Computed values

Task: estimate the vdW-DF3-opt2 result for La2GeI2 [R-3m].
Answer: exfoliation energy 13.8 meV/Å²

Task: estimate the optB86b-vdW result for TlF-I [P4/nmm].
Answer: exfoliation energy 19.0 meV/Å²

Q: What does r2SCAN+rVV10 give for the lead bismuth selenide Pb3Bi2Se6 [R-3m]?
A: The exfoliation energy is 18.4 meV/Å².

Task: estimate the r2SCAN+rVV10 result for the yttrium aluminum bromide YAlBr6 [R3].
Answer: exfoliation energy 11.2 meV/Å²